{"formula": "c-ZrO2 (100) slab in vacuum (Fm-3m, 4 cation layers)", "case": "unpassivated", "xc": "PBEsol on r²SCAN+rVV10 geometries", "remark": "not checked against measurements; the film left that phase as it relaxed, and what it became depends on the search", "surface excess energy per unit area relative to the parent crystal, averaged over both sides [J m⁻²]": 1.173, "ΔE vs. bulk monoclinic (P21/c) [meV per cation]": 615.6, "magnitude of the vacuum-level step across the film [eV]": 0.00}
{"formula": "the gas-phase dissociative electron attachment e⁻ + EtCOMe → CH3CO⁻ + C2H5", "case": "parent molecule: 2-butanone", "xc": "r²SCAN-D4//ωB97X-D3(BJ)", "remark": "not checked against measurements", "E_th (thermochemical, 0 K) [eV]": 2.96}
{"formula": "MoO2I2 adsorbed on the Si-terminated Mo3Si(110) surface", "xc": "optB88-vdW//rev-vdW-DF2", "remark": "the same calculation in rev-vdW-DF2 missed its lab check on binding energies", "free energy of adsorption with harmonic vibrational contributions at 200 °C and 10 Pa [eV]": -2.35, "free energy of adsorption with harmonic vibrational contributions at 300 °C and 10 Pa [eV]": -2.04, "free energy of adsorption with harmonic vibrational contributions at 400 °C and 10 Pa [eV]": -1.74}
{"formula": "amorphous In-Ga oxide (In:Ga = 2:1)", "case": "O atom (bonded to 2 In and 1 Ga; 3.26 Å from the defect) at an O vacancy holding one H (charge +1; as H on metal; the missing O was bonded to 2 In and 1 Ga; nearest metals Ga at 1.9 Å, In at 2.0 Å, In at 2.1 Å, Ga at 3.4 Å and In at 3.6 Å)", "xc": "HSE06 on r²SCAN geometries", "remark": "such values missed their lab check; a learned potential made the glass", "¹⁷O C_Q [MHz]": 6.26}
{"formula": "an adlayer of PhEt on Ru(0001)", "case": "1.59 nm² cell, PhEt: ethylbenzene", "xc": "rev-vdW-DF2", "remark": "a forced packing, past saturation", "surface work function at 3.1 adsorbates/nm² [eV]": 3.32, "adsorbate Bader charge, averaged over the adlayer, at 3.1 adsorbates/nm² [e]": -0.30}
{"formula": "surface dissociation step C2H6(ad) → 2 CH3(ad) on RhAl(110), Al/Rh termination", "xc": "harmonic transition-state theory on rev-vdW-DF2", "remark": "this method missed its lab check on barriers", "log10 of the rate constant of the forward reaction in s⁻¹ at 200 °C": -12.6, "log10 of the rate constant of the forward reaction in s⁻¹ at 300 °C": -8.4, "log10 of the rate constant of the forward reaction in s⁻¹ at 400 °C": -5.5, "log10 k_b (s⁻¹ per site, unit coverages) at 300 °C": -2.8, "log10 of the probability of reaction per surface impingement from the gas at 300 °C": -20.5}
{"formula": "OH/H-terminated Si(100)-(2×1) (one of each per dimer, all OH on the same side of the dimer row)", "case": "band of the Si-O stretch of OH bonded to Si (2 modes per cell) at the reacting site before the step O-H* + Hf(NEtMe)4 → O-Hf(NEtMe)3* + HNEtMe, in-plane cell area of 1.2 nm²", "xc": "r²SCAN+rVV10", "remark": "not checked against measurements; this method's intensities are noisy on Si and Ge, and weak ones by twofold or more", "IR band intensity per simulation cell (electric field along the surface normal) [km/mol]": 140}
{"formula": "InAs", "case": "Ge-on-In substitution (Ge_{In}), 1×10²⁰ cm⁻³ of defects in the +1 charge state, neglecting phonon-carrier scattering", "xc": "r²SCAN + T-matrix and Boltzmann transport", "remark": "this method missed its lab check on dopants that give free carriers; the defect's scattering is probably a little low; the host's gap nearly or wholly closes in this functional", "mode-averaged phonon-defect scattering rate at 0.5 THz with only the interatomic force constants (IFCs) perturbed [ns⁻¹]": 0.018, "mode-averaged phonon-defect scattering rate at 1 THz with only the interatomic force constants (IFCs) perturbed [ns⁻¹]": 0.68, "mode-averaged phonon-defect scattering rate at 1.5 THz with only the interatomic force constants (IFCs) perturbed [ns⁻¹]": 17, "mode-averaged phonon-defect scattering rate at 2 THz with only the interatomic force constants (IFCs) perturbed [ns⁻¹]": 37}
{"formula": "monoclinic HfO2", "case": "Sc-on-Hf substitution (Sc_{Hf}), net magnetization 1 μB (q = 0), 0 μB (q = -1)", "xc": "HSE06 hybrid DFT", "remark": "the same atoms are lower as another defect; the host also self-traps holes; from an extrapolated curve; such barriers missed their lab check, and real ones can be far lower", "classical barrier for hole capture at charge state -1 (configuration-coordinate diagram) [eV]": 0.06, "non-radiative hole-capture barrier by Marcus theory, starting from charge state -1 [eV]": 0.07}
{"formula": "methylated a-SiO2 (SiOCH model) with 2.8 Si-CH3 and 1.4 OH per nm²", "case": "reaction O-H* + SiH3(NiPr2) → O-SiH2(NiPr2)* + H2 (SiH3(NiPr2) = (diisopropylamino)silane), 1.45 nm² slab cell, gas phase at 10 Pa", "xc": "transition-state theory on r²SCAN+rVV10", "remark": "this method missed its lab check on sticking probabilities; one patch of a glass that a learned potential made; the slab may have a lower form; with estimated vibrations", "log₁₀ of the Arrhenius prefactor for the surface reaction starting from the adsorbed state, in s⁻¹, at 250 °C": 11.8, "log10(k/s⁻¹) from the adsorbed state at 250 °C": -2.9}
{"formula": "S substituting for Ni at the Σ5 (210)[001] symmetric tilt grain boundary in fluorite NiSi2", "case": "substituting on the most compressed Ni site, one solute atom per 1.30 nm²", "xc": "r2SCAN meta-GGA", "remark": "not checked against measurements; the solute relaxes over 1 Å off that site", "E_seg vs. substitutional solute in bulk NiSi2 (E_seg < 0: segregation favored) [eV]": -0.64}
{"formula": "H-covered Ge(110)", "case": "neutral P atom on Ge's site, 1.36 nm² cell", "xc": "r²SCAN+rVV10", "average bond length between P in the outermost atomic layer and its host neighbors [Å]": 2.41, "mean P–host bond length d_avg at a site in the second atomic layer [Å]": 2.41, "mean distance from P in the third atomic layer to its bonded host neighbours [Å]": 2.43, "mean length of the P atom's bonds to the host (in the fourth atomic layer) [Å]": 2.44, "d_avg of the P–host bonds with P in atomic layer 6 [Å]": 2.44, "mean length of the P atom's bonds to the host (in the top atomic layer, without that site's H) [Å]": 2.36}
{"formula": "bulk ZrF4", "sg": "C2/c", "case": "etch reaction ZrF4(s) + 2 CH3OH(g) → ZrF2(OCH3)2(g) + 2 HF(g)", "xc": "r²SCAN+rVV10", "energy of the overall reaction per atom removed [eV]": 3.43}
{"formula": "elementary step CH3C(C)NC* → CH3CC* + CN* on CoAl(110) with mixed Al/Co termination", "xc": "harmonic transition-state theory on r²SCAN+rVV10//rev-vdW-DF2", "remark": "the same calculation in rev-vdW-DF2 missed its lab check on barriers; the slab's lower magnetic state isn't used", "log10 k_b (s⁻¹ per site, unit coverages) at 300 °C": 2.6}
{"formula": "gas-phase dissociation Hdmpd⁺ → CH3CCHC(CH2)CH3⁺ (rearranged) + CH3", "case": "parent molecule: 2,4-dimethyl-1,3-pentadiene", "xc": "ωB97M-V//ωB97X-D3(BJ)", "remark": "not checked against measurements", "E_diss at 0 K [eV]": 2.06}
{"formula": "amorphous La2O3/amorphous SiO2 heterostructure", "case": "Si atom (bonded to 4 O at 1.61 to 1.66 Å; 0.5 Å into the amorphous La2O3 from the interface) in a stack", "xc": "PBEsol ΔSCF on HSE06 geometries", "remark": "atoms' shifts narrowly missed their lab check; one small model of the interface; the frozen core made Si's shifts 12% too large in test molecules; includes this model's interface dipole", "Si 2p core-electron binding energy shift (ΔCEBE), with the a-SiO2 interior average set to zero [eV]": -1.63, "initial-state component of the silicon 2p chemical shift from the mean peak position inside the amorphous SiO2 [eV]": -1.12, "core-hole screening contribution to the Si 2p shift with respect to the average line in the interior of the amorphous SiO2 [eV]": -0.51}
{"formula": "SiFCH3 adsorbed on Si-terminated tetragonal WSi2(112)", "xc": "rev-vdW-DF2", "remark": "this method missed its lab check", "energy of formation from CH4(g), SiH4(g), HF(g) and H2(g) [eV]": -1.65}
{"formula": "CH2CCCCH* → CHCCCCH* + H* on Mo(110)", "xc": "optB88-vdW//rev-vdW-DF2", "remark": "not checked against measurements", "reaction energy with each species adsorbed separately [eV]": -0.39}
{"formula": "hydroxylated (0001) surface of α-Al2O3 with a bridging OH density of 15.3 nm⁻²", "case": "O atom (in C2H7OSi; bonded to H and Si; accepting an H bond from O, donating an H bond to O) of the adsorbed product of the step O-SiMe2(NMe2)* + H2O → O-SiMe2(OH)* + HNMe2 (earlier: SiMe2(NMe2)2 binds at O-H and loses NMe2 as HNMe2), 0.73 nm⁻² coverage", "xc": "r²SCAN on r²SCAN+rVV10 geometries", "remark": "the product may have lower forms", "ground-state QTAIM charge of O [e]": -1.47, "Bader charge on core-ionised O, counting the hole's positive charge [e]": -0.86, "ΔN_Bader of the adsorbate (core-hole state minus ground state, overestimates charge transfer)": 0.16}
{"formula": "Aurivillius-phase SrBi2Ta2O9", "sg": "Cmc21, No. 36", "case": "Pb-on-Bi substitution (Pb_{Bi})", "xc": "r2SCAN meta-GGA", "distance between Pb and its nearest neighbor O in the -1 charge state [Å]": 2.40, "off-center distance of the Pb dopant, charge state -1 [Å]": 0.21}
{"formula": "gaseous arsine (AsH3)", "case": "As atom (bonded to 3 H), isolated-molecule calculation", "xc": "r²SCAN ΔSCF on r²SCAN+rVV10 geometries", "remark": "its lab check passed, but lacked some of these elements; its calibration, in a metal, may not carry over", "As 3d5/2 ionization potential (IP, relative to vacuum, aligned to one experimental line) [eV]": 48.95}
{"formula": "monoclinic InGaZnO4", "sg": "P2/m, No. 10", "case": "gallium–oxygen divacancy (V_{Ga}–V_{O}), Ga and Zn ordered in rows, charge 0, spin 1/2, on the O site with 2 Ga and 2 Zn at a mean 1.99 Å, about C1 symmetry, nucleus: Zn with 4 O at 1.96 to 1.99 Å, 1.99 Å from the atom with the most spin", "xc": "HSE06 hybrid DFT", "⁶⁷Zn quadrupolar coupling constant C_Q [MHz]": 10.3, "η": 0.81, "net spin within the atom's Voronoi cell [electrons]": 0.002, "N_s↑ − N_s↓ in the atom's PAW sphere [electrons]": -0.004, "l = 1 component of the spin population in the atom's PAW sphere [electrons]": -0.006, "integrated d spin density inside the atomic PAW sphere [electrons]": 0.011}
{"formula": "Cl-adsorbed GaAs(110) (θ = 5.9 Cl/nm², initially adsorbate-free surface)", "case": "removal of one surface atom as GaCl3(g), surface area of 1.35 nm² per cell", "xc": "HSE06//r²SCAN+rVV10", "remark": "not checked against measurements; a rebuilt layer, which a real surface needn't reach; an upper bound", "ΔE_rem (minimum over sites found, any ligands supplied by the surface) [eV]": 3.22}
{"formula": "monoclinic CuAl", "sg": "C2/m, No. 12", "case": "Co-on-Cu substitution (Co_{Cu}), copper site, Wyckoff 2a, monoclinic angle β = 125°", "xc": "RPBE + defect scattering theory", "remark": "not checked against measurements", "orientationally averaged specific residual resistivity (dilute limit) [μΩ cm per at.%]": 4.69}
{"formula": "H* + BF* → B* + HF* on Ir(211)", "xc": "harmonic transition-state theory on rev-vdW-DF2", "remark": "this method missed its lab check on barriers", "lg(k_f/s⁻¹) at 200 °C, site-normalised, unit coverages": -7.9, "lg(k_f/s⁻¹) at 300 °C, site-normalised, unit coverages": -4.2, "lg(k_f/s⁻¹) at 400 °C, site-normalised, unit coverages": -1.5, "log10 k_b (s⁻¹ per site, unit coverages) at 300 °C": 10.8}
{"formula": "dissociative attachment of an electron to an isolated SnH2(thf) molecule to give atomic hydrogen and a SnH(thf)⁻ anion made up of loosely bound fragments", "case": "thf: tetrahydrofuran", "xc": "B2GP-PLYP-D3(BJ)//ωB97X-D3(BJ)", "remark": "not checked against measurements", "E_th (thermochemical, 0 K) [eV]": 1.89}
{"formula": "aqueous conversion of [Fe(C3H7NO2)(OH)(H2O)4]²⁺ (octahedral, sextet, ligand bound by 1 carboxyl O, protonated at amine N) to [Fe(C3H7NO2)(OH)(H2O)3]²⁺ (octahedral, sextet, ligand bound by 2 carboxyl O, protonated at amine N)", "case": "balanced by liquid water; ligand, in any protonation state: β-alaninate", "xc": "ωB97M-V/SMD//B3LYP-D4 with no outer waters", "remark": "not checked against measurements", "standard-state Gibbs free energy change (25 °C) [kJ mol⁻¹]": -1.9}
{"formula": "substitutional Si on the Al site at the Σ5 (210)[001] symmetric tilt grain boundary in L1₂-ordered Al3Sc", "case": "one solute per 1.12 nm² of boundary area", "xc": "r2SCAN meta-GGA", "remark": "not checked against measurements", "impurity segregation energy at the most favourable site with respect to a substitutional lattice site in bulk Al3Sc (negative = exothermic) [eV]": -0.52}
{"formula": "gaseous Zn(OH)(acac)", "case": "name: (acetylacetonato)(hydroxo)zinc", "xc": "ωB97M-V//ωB97X-D3(BJ)", "C 2p character of the excess-electron orbital in the relaxed anion [%]": 62, "O 2p character of the excess-electron orbital in the relaxed anion [%]": 23, "H 1s character of the excess-electron orbital in the relaxed anion [%]": 9, "residual weight of the relaxed anion's extra-electron orbital after projecting out the occupied free-atom shells [%]": 6, "excess-electron orbital RMS radius (optimised anion) [Å]": 2.1}
{"formula": "α-PbO2-type TiO2 with 1 Y for Ti and 1 V for Ti in 8 formula units", "case": "lowest arrangement found, stress-free, space group P1", "xc": "HSE06 on r²SCAN+rVV10 geometries", "remark": "not checked against measurements; the α-PbO2-type cell is partly reconstructed; the α-PbO2-type cell's phonons weren't tested", "calculated energy band gap [eV]": 3.73}
{"formula": "ullmannite (NiSbS)", "case": "crystal structure from r2SCAN", "xc": "LAK + Boltzmann transport with a constant mean free path", "remark": "not checked against measurements", "three-axis average of the transverse orbital MR at a field-mean free path product of 100 T nm [%]": 0.94, "three-axis average of the transverse orbital MR at a field-mean free path product of 1000 T nm [%]": 56, "orbital Δρ_∥/ρ_0 averaged over three axes at Bℓ = 100 T·nm [%]": 0.32, "orbital Δρ_∥/ρ_0 averaged over three axes at Bℓ = 1000 T·nm [%]": 11}
{"formula": "perovskite SrTiO3 with 1 Ti vacancy and 2 O vacancies in 4 formula units", "case": "lowest arrangement found, stress-free, space group P1, pseudocubic axes a ≤ b ≤ c, single domain at 0 K and fixed strain", "xc": "r²SCAN+rVV10 with PBEsol's Born charges and ε∞", "remark": "this method missed its lab check; functionals disagree on whether it's polar; the cell is polar, so this may be a frozen ferroelectric's response; omits the quantum motion that keeps real SrTiO3 non-polar", "average static dielectric constant": 37.5, "ε_a(0)": 30.9, "static permittivity in the b direction": 22.0, "static relative permittivity along the c axis": 59.7}